Simulation summary

- MgNi4B4 (space group P4_2/n): r²SCAN density 5.66 g/cm³
- PtRh5Se8 (space group F-43m): r²SCAN (remark: elastically unstable) density 8.06 g/cm³
- Bi2FeGaO6 (space group Cm): r2SCAN+U density 7.97 g/cm³
- cubic Laves phase PuNi2 (space group Fd-3m): r²SCAN density 13.5 g/cm³ [measured: density 13.1 g/cm³ (Cu2Mg type, X-ray)]
- AgMnTeO6 (space group P-31c): r²SCAN density 6.08 g/cm³
- SrGaIrO5 (space group C2/c): r²SCAN (remark: elastically unstable) density 6.85 g/cm³
- Ca2Ni4Sb3As (space group P-4m2): r²SCAN density 6.64 g/cm³
- BaIrPdAs2 (space group I-4m2): r²SCAN (remark: elastically unstable) density 8.79 g/cm³
- Sr2CaWO6 (space group Pmmn): r²SCAN density 5.77 g/cm³
- CaAg5In2 (space group Immm): r²SCAN density 7.73 g/cm³
- Ho3Ir4Ge13 (space group Pm-3n): r²SCAN density 10.2 g/cm³
- SrSiP2 (space group C2/c): r²SCAN density 3.20 g/cm³